{"formula": "Ge5S2Se2Te", "sg": "#160", "case": "(11-20) slab, 7.8-Å-thick slab", "xc": "HSE12+SOC", "electron affinity [eV]": 3.72}
{"formula": "CdTlAsBr6", "sg": "#149", "xc": "r2SCAN", "formation energy from the elements [eV atom⁻¹]": -0.88}
{"formula": "Hf6RuIn2", "sg": "P-62m", "case": "Ag substituting for In, 1 in 6", "xc": "PBEsol", "D(E) averaged from about 0.4 eV below to about 0.4 eV above EF [states/eV per atom]": 1.064}
{"formula": "Sn4Zn2Sr3", "sg": "#12", "xc": "r2SCAN", "minimum atomic pair distance r_min [angstrom]": 2.737}
{"formula": "FeZr2Si2", "sg": "#127", "xc": "PBEsol", "volume [Å³ per atom]": 15.6}
{"formula": "InGa2As2Sb", "sg": "I-4m2", "xc": "SCAN0", "calculated max. energy gap near EF [eV]": 1.256, "calculated energy gap between occupied and unoccupied states [eV]": 1.256}
{"formula": "SnCuZr", "sg": "#62", "case": "(010) slab, 8.6-Å-thick slab", "xc": "PBEsol", "specific surface energy [J m-2]": 1.62}
{"formula": "MgAgAs-type PtTiGe", "xc": "rSCAN", "calculated max. energy gap near EF [eV]": 1.055, "calculated energy gap between occupied and unoccupied states [eV]": 1.055}
{"formula": "AuAsO4", "sg": "#82", "case": "(100) slab, 15.1-Å-thick slab", "xc": "HSE06", "electron affinity [eV]": 5.70}
{"formula": "CdZn4SeTe4", "sg": "R3m", "case": "(11-20) surface, 8.6 Å film", "xc": "PBEsol", "electron affinity [eV]": 3.65}
{"formula": "FeSi-type GaPd", "case": "Sn at the Ga position, substitution level 1/16", "xc": "r2SCAN", "energy of substitution [eV]": 0.46}
{"formula": "AlTe", "sg": "#225", "xc": "LDA", "volume [Å³ per atom]": 23.7}
{"formula": "AuAgCs2Cl6", "sg": "#139", "case": "(100) slab, 3.6-Å-thick slab", "xc": "LDA", "electron affinity [eV]": 5.08}
{"formula": "ZnNi9Sb2", "sg": "#123", "case": "Ga at the Zn position, substitution level 1/4", "xc": "PBEsol", "D(E) averaged from about 0.4 eV below to about 0.4 eV above EF [states/eV per atom]": 0.802, "net magnetic moment of the simulation cell (spin only) [μ_B]": 0.000, "maximum local spin moment [μ_B]": 0.000}
{"formula": "Ta4ZnGaC2", "sg": "P-6m2", "case": "(11-20) surface, 4.6 Å film", "xc": "optB88-vdW", "remark": "doubtful", "D(E) averaged from about 0.2 eV below to about 0.2 eV above EF [states/eV per atom]": 0.551}
{"formula": "MgRbSb", "sg": "#129", "case": "(100) slab, 12.1-Å-thick slab", "xc": "WC", "VBM depth below vacuum [eV]": 3.41}